Computed values

second transition state for hydrolysis of the Ga–As bond in the GaAs cluster model Ga(OH)2(H2O)-AsH2 in water, no further explicit waters, etchant at 1 mol/L, hydrolysis; at this point: Ga-As breaks by ωB97M-V/SMD//B3LYP-D4 → WBI of the Ga–As bond to the leaving group 0.34, charge of the central Ga in Knizia's intrinsic atomic orbital scheme 1.25 e, IAO partial charge of the leaving arsenic atom 0.25 e